Calculated properties

Compound  Space group  System  Method  Isomer shift against Ir metal (Ir) [mm/s]
Sc2IrPdAl4  Amm2  193Ir nuclear gamma resonance (NGR) spectrum  DFT (r2SCAN)  1.10
LaMg3Ir  P21/m  193Ir nuclear gamma resonance (NGR) spectrum  DFT (r2SCAN)  1.62
La3IrAu  P-1  193Ir nuclear gamma resonance (NGR) spectrum  DFT (r2SCAN)  2.97
RbIrF5  C2/c  193Ir Mössbauer spectrum  DFT (r2SCAN)  -1.84
Sc4CoIr2  R-3m  193Ir nuclear gamma resonance (NGR) spectrum  DFT (r2SCAN)  2.58
SnIrTe4  C2/m  193Ir nuclear gamma resonance (NGR) spectrum  r²SCAN+rVV10  -0.80
Co14IrPt  P4/mmm  193Ir nuclear gamma resonance (NGR) spectrum  DFT (r2SCAN)  0.81
LaHfIr2Zn  I-4m2  193Ir nuclear gamma resonance (NGR) spectrum  DFT (r2SCAN)  2.10
Ca2BiIrO6  R-3  193Ir Mössbauer spectrum  DFT (r2SCAN)  -0.21
SrNpIrO6  P-31c  193Ir nuclear gamma resonance (NGR) spectrum  DFT (r2SCAN)  -0.98
BaIrPdGe2  I-4m2  193Ir Mössbauer spectrum  DFT (r2SCAN)  -0.20
La2Rh3IrAs4  P-4m2  193Ir nuclear gamma resonance (NGR) spectrum  DFT (r2SCAN)  -1.00